Computed values

Q: What does r2SCAN+rVV10 give for CaAg₂F₆ (P1̄, triclinic)?
A: The bulk-to-shear modulus ratio is 2.68, the vl is 4.57 km s⁻¹, the vt is 2.28 km s⁻¹, the vm is 2.56 km s⁻¹, the Debye temperature θD is 320 K and the minimum lattice thermal conductivity κ_min is 0.90 W/m-K.